{"formula": "RhAsS", "sg": "Pca21", "xc": "r2SCAN meta-GGA", "magnetization M [μB/atom]": 0.00}
{"formula": "MgZrIr2", "sg": "Fm-3m", "xc": "DFT (PBEsol)", "electrical resistivity at 300 K [μΩ cm]": 7.4}
{"formula": "Zr(SCN)2S", "sg": "C2/m", "xc": "r2SCAN meta-GGA", "electronic dielectric constant": 4.74}
{"formula": "Cs3Ag2Pb2Cl9", "sg": "Cmce", "xc": "r2SCAN meta-GGA", "me* [m0]": 0.57}